DFT-PBE gives the (100) face of α-WO₃ (P4/ncc) (7.9 Å slab) an E_vac − E_CBM of 6.9 eV. Experimentally, WO3 (P21/c) has an electron affinity of 6.4 eV. DFT (r2SCAN) predicts that a neutral Al-on-Mg antisite in MgAl2 (P-3m1) (27-atom cell) (remark: doubtful) has a density of electronic states g(E) within roughly 0.4 eV on either side of the Fermi level of 0.349 states/eV per atom. PET-OMAD-S (machine-learned potential) gives the (100) surface of SnGeO4 (P-421m) (6.9 Å film) a γ_surf of 1.1 J/m2. HSE03 predicts that the (010) face of SiO₂ (Pna2₁) (14.3 Å slab) has a computed Eg of 5.2 eV. As measured, bulk SiO2 (phase not stated) has a band gap of 9.0 eV (indirect). WC gives the (010) surface of Hf2Ta3C5 (Immm) (9.0 Å film) a density of electronic states g(E) within roughly 0.2 eV on either side of the Fermi level of 0.213 states/eV per atom. PW91 gives the (100) face of Ge₃Si₂C (Imm2) (5.5 Å slab) a density of electronic states g(E) within roughly 0.2 eV on either side of the Fermi level of 0.381 states/eV per atom. HSE06@PBE predicts that ordered CdSe₀.₅Te₀.₅ (P3m1) has a computed largest energy gap near the Fermi level of 0.899 eV and a computed gap between the highest occupied and lowest unoccupied levels of 0.899 eV. DFT-PBE predicts that an indium-for-zinc substitution in ordered Mg₀.₅Zn₀.₅O (P4̄m2) (site fraction 1/8) (remark: doubtful) has a substitution energy of 1.1 eV. DFT-PBE predicts that intermetallic CoAl₄ (R3̄m) has a net spin moment of 0.1 μB/atom. rev-vdW-DF2 gives a neutral Mo vacancy in MoVS2Se2 (P3m1) (24-atom cell) a density of electronic states g(E) within roughly 0.4 eV on either side of the Fermi level of 0.608 states/eV per atom, a spin polarisation in the vicinity of the Fermi level of -6.09 %, a cell spin magnetic moment of 2.86 Bohr magnetons and a maximum local spin moment of 0.668 Bohr magnetons. PET-MAD-S 1.6+D3(BJ) (machine-learned potential) gives a sheet of Hf3Zr2S10 (C2/m) (1 layer) a cleavage energy Ecl of 0.3 J/m2. DFT-PBE predicts that the (112̄0) face of α-NaFeO₂ (R3̄m) (9.2 Å slab) (remark: not the ground state) has a net spin moment of 1.1 μB/atom.